Calculated properties

Task: estimate the DFT (r2SCAN) result for CrF2 (space group P21/c) (+2.25% uniaxial strain along [100]) (remark: doubtful).
Answer: directional harmonic mean hole mass ⟨1/m_h*⟩⁻¹ 5.195 m_e

Task: estimate the r2SCAN+D3(BJ) result for Hg₂SO₄ (space group P2/c).
Answer: directional harmonic mean hole mass ⟨1/m_h*⟩⁻¹ 0.512 m_e

Task: estimate the WC result for BiSbO₄ (space group I4₁/a).
Answer: directional harmonic mean hole mass ⟨1/m_h*⟩⁻¹ 1.372 m_e

Task: estimate the DFT (r2SCAN) result for BiGaS₃ (space group R3c).
Answer: directional harmonic mean hole mass ⟨1/m_h*⟩⁻¹ 0.543 m_e